Calculated properties

| crystal | space group | functional | remark | average DOS within approximately ±0.2 eV of the Fermi level [states/eV per atom] | mean magnitude of the group velocity on the Fermi surface [10⁵ m/s] | arithmetic mean of the Voigt and Reuss shear moduli [GPa] | Hill-averaged Young's modulus [GPa] | elastic stiffness constant C11 [GPa] | elastic stiffness constant C12 [GPa] |
|---|---|---|---|---|---|---|---|---|---|
| Au1 Pd2 Sn1 | P-6m2 | DFT-PBEsol | doubtful: it relaxed to a cell whose proportions differ from the given one's by over 8% | 0.368 | 6.304 | 26.43 | 74.36 | 133.8 | 113.7 |
| Al2 Cu1 Ni1 | P4/mmm | DFT-PBEsol | - | 0.232 | 8.836 | 69.24 | 180.4 | 196.9 | 131.9 |